Simulation summary

We ran DFT (r2SCAN) on Al1 Hf1 Ir1 Pd1 (F$\bar{4}$3m, No. 216) and found that its electrons per atom (filled shells, Al 3p) is 2.3 and its band centre from the Fermi level (filled shells, Al 3p) is -4.04 eV.

We ran r2SCAN+rVV10 on Ge2 Pd1 Te4 (R$\bar{3}$m, No. 166) and found that its mean Bader basin volume (Pd) is 18.1 Å³, its mean Bader basin volume (Ge) is 19.5 Å³ and its mean Bader basin volume (Te) is 32.2 Å³.

We ran r2SCAN shifted to the HSE06 gap on Mn1 Na2 Se4 U1 (P2/m, No. 10) and found that its refractive index at long wavelengths is 2.39, its electronic permittivity is 5.69, its refractive index at 589 nm is 2.60, its birefringence at long wavelengths is 0.225, its birefringence at 589 nm is 0.382 and its onset of direct absorption at 1 per μm is 2.39 eV.

We ran DFT (r2SCAN) on Cu1 O8 P2 Sr1 Zn1 (P$\bar{1}$, No. 2) and found that its bulk over shear modulus is 2.03, its longitudinal sound speed is 5.91 km/s, its transverse sound speed is 3.22 km/s, its mean sound speed is 3.60 km/s, its Debye temperature is 472 K and its minimum lattice thermal conductivity is 1.3 W/(m K).

We ran DFT (r2SCAN) on Au2 Pd1 Sr8 (C2/m, No. 12) and found that its elastic constant (C11) is 35.6 GPa, its elastic constant (C12) is 17.6 GPa, its elastic constant (C13) is 13.8 GPa, its elastic constant (C22) is 32.3 GPa, its elastic constant (C23) is 14.9 GPa and its elastic constant (C33) is 33.9 GPa.

We ran DFT (r2SCAN) on Bi2 Br1 Gd1 O4 (P4/mmm, No. 123) and found that its electron effective mass is 0.28 electron masses.

When As6 Ba5 In2 (Pbam, No. 55) is calculated with r2SCAN+rVV10, the field gradient Vzz (In) is 12.2 ×10²¹ V/m², the field gradient's asymmetry (In) is 0.01, the quadrupole coupling size (In) is 228 MHz and the highest NQR line (In) is 38.0 MHz.

We ran DFT (r2SCAN) on HfRh5Zn4 (P4/mmm) and found that its resistivity times mean free path along worst axis is 14.8 ×10⁻¹⁶ Ω m².